Simulation summary

Formula & Space group & Theory & Magnetization M [μB/atom] \\
\hline
tetragonal FeTi2Si2 (iron titanium silicide) & P4/mbm, tetragonal & DFT-PBEsol & 0.2 \\